When beryllium telluride [F-43m] (-1.5% uniaxial strain along [110]) is calculated with DFT-PBEsol, the volume is 21.9 Å³/atom.

We ran DFT-r2SCAN on Sr₂MgN₆C₆O₆ [R-3] and found that its volume is 10.6 Å³/atom.